{"compound": "C12H17NO3S", "space_group": "P-1", "method": "r2SCAN+rVV10", "m_e* [mₑ]": 15.00}
{"compound": "KCeCuTe3", "space_group": "#63", "method": "r2SCAN+rVV10 shifted to the HSE06 gap", "calculated absorption onset relative to the band gap [eV]": 0.36, "direct absorption edge (α = 10 μm⁻¹) [eV]": 1.74, "optical absorption coefficient for vertical transitions at a wavelength of 589 nm [per μm]": 38, "ideal solar cell efficiency for a 0.5 μm thick absorber with direct absorption only [%]": 22.8}
{"compound": "K4AmO4", "space_group": "#12", "method": "hybrid DFT (HSE06)", "calculated band-gap energy [eV]": 1.5}
{"compound": "Ce3PuN6", "space_group": "#2", "method": "r2SCAN shifted to the HSE06 gap", "calculated absorption onset relative to the band gap [eV]": 0.18, "direct absorption edge (α = 10 μm⁻¹) [eV]": 2.58, "optical absorption coefficient for vertical transitions at a wavelength of 589 nm [per μm]": 3.6, "ideal solar cell efficiency for a 0.5 μm thick absorber with direct absorption only [%]": 20.8}
{"compound": "C8H9NO9Zn", "space_group": "#2", "method": "r2SCAN+rVV10", "absolute value of eQV_zz/h at the zinc nucleus [MHz]": 5.23, "highest zero-field quadrupole resonance frequency of the Zn nuclei [MHz]": 1.49}
{"compound": "Co2Ni2Pt5", "space_group": "#12", "method": "DFT (r2SCAN)", "average volume per atom [Å³ per atom]": 14}
{"compound": "C18H32Cl2N2O4", "space_group": "#2", "method": "r2SCAN+rVV10", "electron effective mass m_n* (density of states) [mₑ]": 20, "effective density of states for electrons at T = 300 K [cm^-3]": 2.2e+21, "CB1–CB2 separation [eV]": 2.68, "hole DOS effective mass [mₑ]": 18, "effective density of states at the valence band edge at 300 K [cm^-3]": 1.9e+21, "energy separation between the two highest valence bands [eV]": 0.73}
{"compound": "Pd2Bi", "space_group": "#36", "method": "DFT (r2SCAN)", "mean atoms-in-molecules (AIM) basin volume for Pd [Å³]": 18.3, "mean atoms-in-molecules (AIM) basin volume for Bi [Å³]": 20.6}
{"compound": "C24H18Cl2N4O2", "space_group": "P-1", "method": "r2SCAN+rVV10", "mean Bader charge on carbon atoms [e]": 0.18, "mean Bader charge on hydrogen atoms [e]": 0.27, "mean Bader charge on oxygen atoms [e]": -1.24, "mean Bader charge on nitrogen atoms [e]": -1.31, "mean Bader charge on chlorine atoms [e]": -0.77}
{"compound": "LaY2Pd", "space_group": "Cmcm", "method": "DFT (r2SCAN)", "magnetic ordering temperature in the mean-field approximation [K]": 132, "Curie-Weiss temperature θ_CW [K]": 130}
{"compound": "alpha-cristobalite BeF2", "space_group": "P41212", "experimental value": "BeF2 (amorphous): bulk modulus = 19 GPa (adiabatic)", "method": "DFT (r2SCAN)", "bulk modulus K [GPa]": 9}
{"compound": "La2Cu3Zn6", "space_group": "P-62m", "method": "DFT (r2SCAN)", "average volume per atom [Å³ per atom]": 18}